With PET-MAD-S 1.6 (machine-learned potential), we obtain for PbCa2F6 in P-3m1 a softest optical mode frequency at q = 0 (negative if unstable) of 69.53 cm⁻¹. With DFT-PBEsol, we obtain for LaAlH6 in R-3m a softest optical mode frequency at q = 0 (negative if unstable) of -236.5 cm⁻¹. With PET-MAD-S 1.6 (machine-learned potential), we obtain for CuZnS2 in P3m1 (+3% equibiaxial strain in (0001)) a softest optical mode frequency at q = 0 (negative if unstable) of 69.38 cm⁻¹. With MACE-MPA-0 (machine-learned potential), we obtain for TaNbW2 in P2/m a softest optical mode frequency at q = 0 (negative if unstable) of 126.6 cm⁻¹. With PET-OMAD-S (machine-learned potential), we obtain for In4GaSbAs4 in I-4m2 a softest optical mode frequency at q = 0 (negative if unstable) of 35.55 cm⁻¹. With DFT-PBEsol, we obtain for ScInN2 in P4/mmm (under uniaxial strain of -1.5% in the [100] direction) a softest optical mode frequency at q = 0 (negative if unstable) of 151.7 cm⁻¹. Calculations on KLaTi2O6 in P4/mmm (+2.4% equibiaxial strain in (001)) with DFT-PBEsol (remark: doubtful) yield a softest optical mode frequency at q = 0 (negative if unstable) of -187.4 cm⁻¹. With PBE+D3(BJ), we obtain for W2S3Se in P3m1 (-2.4% equibiaxial strain in (0001)) a softest optical mode frequency at q = 0 (negative if unstable) of 30.40 cm⁻¹, an ε∞ (isotropic average) of 12.05 and a long-wavelength index of refraction (isotropic average) of 3.472. Calculations on CdHgSe2 in P-4m2 with PET-OMAD-S (machine-learned potential) yield a softest optical mode frequency at q = 0 (negative if unstable) of 26.27 cm⁻¹. Calculations on Pb4SeS3 in Pm-3m (+1.2% biaxial strain in the (001) plane) with DFT-PBE yield a softest optical mode frequency at q = 0 (negative if unstable) of -51.96 cm⁻¹. With PBE+D3(BJ), we obtain for BiTeCl in P63mc a softest optical mode frequency at q = 0 (negative if unstable) of 21.36 cm⁻¹. Calculations on Cd2STe in P63mc with PET-OMat-S (machine-learned potential) yield a softest optical mode frequency at q = 0 (negative if unstable) of 21.04 cm⁻¹. With PBEsol+D3, we obtain for BiInSe2Te in R3m a softest optical mode frequency at q = 0 (negative if unstable) of 55.37 cm⁻¹. With DFT-PBEsol, we obtain for Mg2ZnO3 in P-3m1 a softest optical mode frequency at q = 0 (negative if unstable) of 142.7 cm⁻¹, an ε∞ (isotropic average) of 3.719, a long-wavelength index of refraction (isotropic average) of 1.928 and an optical anisotropy Δn (ne − no) of -0.021. Calculations on PbGe3 in P3m1 with PET-OMat-S (machine-learned potential) yield a softest optical mode frequency at q = 0 (negative if unstable) of 21.85 cm⁻¹. Calculations on an atomically thin sheet of In2SeS (biaxial in-plane strain ε = -2%) with DFT-PBE yield a softest optical mode frequency at q = 0 (negative if unstable) of 39.77 cm⁻¹. Calculations on Ge2SbGaSe5 in P3m1 with DFT (LDA) yield a softest optical mode frequency at q = 0 (negative if unstable) of -27.45 cm⁻¹. Calculations on Cu2PdSn in Fm-3m with PET-OMat-S (machine-learned potential) yield a softest optical mode frequency at q = 0 (negative if unstable) of 116.1 cm⁻¹. Calculations on L12 FePt3 in Pm-3m with CHGNet 0.3.0 (machine-learned potential) (remark: not the ground state) yield a softest optical mode frequency at q = 0 (negative if unstable) of 75.11 cm⁻¹. With DFT-r2SCAN, we obtain for cinnabar mercuric telluride (pressurized to 1 GPa) a softest optical mode frequency at q = 0 (negative if unstable) of 22.46 cm⁻¹. Calculations on Fe2Pt3Ni3 in Pmm2 with PET-OMat-S (machine-learned potential) yield a softest optical mode frequency at q = 0 (negative if unstable) of 81.23 cm⁻¹. Calculations on AgCrTe2 in R3m (+3% equibiaxial strain in (0001), other strain components zero) with DFT-PBE yield a softest optical mode frequency at q = 0 (negative if unstable) of 48.87 cm⁻¹. With SevenNet-0 (machine-learned potential), we obtain for PtFeNi6 in Cmmm a softest optical mode frequency at q = 0 (negative if unstable) of 93.41 cm⁻¹. Calculations on NbSi7C4Ge4 in P3m1 with PET-OMAD-S (machine-learned potential) yield a softest optical mode frequency at q = 0 (negative if unstable) of -63.22 cm⁻¹. Calculations on cubic Li3Bi in Fm-3m (-0.75% uniaxial strain along [111]) with DFT-PBEsol yield a softest optical mode frequency at q = 0 (negative if unstable) of 169.2 cm⁻¹. Calculations on ZnRh2O4 in Fd-3m with DFT-PBEsol yield a softest optical mode frequency at q = 0 (negative if unstable) of 164.4 cm⁻¹ and an optical anisotropy Δn (ne − no) of 0.000. Calculations on Ga2BAs3 in Imm2 (-3% equibiaxial strain in (010), other strain components zero) with DFT-PBE yield a softest optical mode frequency at q = 0 (negative if unstable) of 68.98 cm⁻¹. Calculations on Hf2ZrS6 in P-3m1 (under uniaxial strain of +0.75% in the [1-100] direction) with PBE+D3(BJ) yield a softest optical mode frequency at q = 0 (negative if unstable) of 21.75 cm⁻¹, an ε∞ (isotropic average) of 9.300 and a long-wavelength index of refraction (isotropic average) of 3.050. Calculations on B2S2Te in I41md with PET-OMat-S (machine-learned potential) yield a softest optical mode frequency at q = 0 (negative if unstable) of 62.67 cm⁻¹. With DFT-PBEsol, we obtain for B2PN in P-4m2 (-0.8% biaxial strain in the (001) plane) a softest optical mode frequency at q = 0 (negative if unstable) of 402.1 cm⁻¹. Calculations on PdNi7 in Pmmm with MEAM (force field) yield a softest optical mode frequency at q = 0 (negative if unstable) of 78.48 cm⁻¹. With DFT-PBE, we obtain for ZrTaN2 in P-3m1 a softest optical mode frequency at q = 0 (negative if unstable) of 139.2 cm⁻¹.